Calculated properties

Compound; Symmetry; Case; Functional; Remark; Result
BN; Fmm2, orthorhombic; -1% biaxial strain in the (010) plane; rev-vdW-DF2; -; "strain energy E_s 6.355 meV atom⁻¹; average in-plane stress (σ_xx + σ_yy)/2 (tensile > 0) -11.33 GPa"
D022 TiAl3; I4/mmm, tetragonal; -; DFT (r2SCAN); -; V/N 15.6 Å3/atom
AgIrS2; R-3m; -; DFT-PBEsol; doubtful: the gap is so narrow that the bands may be inverted; hole effective mass (harmonic mean over directions) 0.668 m_e
wurtzite CdO; -; +1.5% biaxial strain in the (10-10) plane; vdW-DF3-opt2; -; wavenumber of the lowest-lying optical phonon at the Brillouin zone centre (negative if imaginary) 50.07 1/cm